DFT results

With MACE-MPA-0 (machine-learned potential), we obtain for ordered Ga1.5In0.5O3 [R3, no. 146] a shear modulus (VRH average) of 75.04 GPa, a Young's modulus (Voigt–Reuss–Hill average) of 197.4 GPa, a c11 of 313.7 GPa, a c12 of 152.0 GPa, a c13 of 105.6 GPa and a c33 of 264.7 GPa.